Formula, Space group, Case, Functional, Result
Sc3MgO, Pm-3m, -, r2SCAN meta-GGA, G 68 GPa; E-modulus 162 GPa
BiCsKSn, Pbcm, -, r2SCAN+rVV10, mass density 5.10 g/cm^3; decomposition energy (negative if stable) 24 meV atom⁻¹; E_coh per atom 2.39 eV/atom; total density of states (TDOS) at EF 0.23 per eV per atom
Be2CeNPt2, I4/mmm, -, r2SCAN meta-GGA, mass density 11.05 g/cm^3; decomposition energy (negative if stable) 2 meV atom⁻¹; E_coh per atom 5.77 eV/atom; total density of states (TDOS) at EF 0.28 per eV per atom
(101)-oriented S2Sc3Se2 surface, C2/m, -, r2SCAN+rVV10, surface energy γ 0.7 J/m^2
(100)-oriented CuTiV surface, P4/nmm, -, r2SCAN meta-GGA, work function φ 3.7 eV
(211)-oriented chalcopyrite As2MgSn surface, -, -, r2SCAN meta-GGA, surface energy γ 0.7 J/m^2
Bi7In9O24, P1, no spin, r2SCANh, calculated Eg 3.7 eV
FeIn3, P4_2/mnm, -, DFT-LDA, G 54 GPa; E-modulus 136 GPa
BCo6Ge2, Amm2, -, r2SCAN meta-GGA, mass density 8.80 g/cm^3; decomposition energy (negative if stable) 84 meV atom⁻¹; E_coh per atom 4.73 eV/atom; total density of states (TDOS) at EF 0.58 per eV per atom
Cu3OZr3, Fd-3m, -, r2SCAN+rVV10, mass density 7.78 g/cm^3; decomposition energy (negative if stable) 50 meV atom⁻¹; E_coh per atom 5.68 eV/atom; total density of states (TDOS) at EF 0.74 per eV per atom
Ag2GeMgTe4, I-42m, element: Te, "r2SCAN, initial state alone", mean initial-state EB(Te 3d5/2) 571.75 eV; range of initial-state Te 3d5/2 binding energies across sites 0.00 eV
Zr6ON5, P63/mcm, -, r2SCAN meta-GGA, magnetic moment 0.0 μB/atom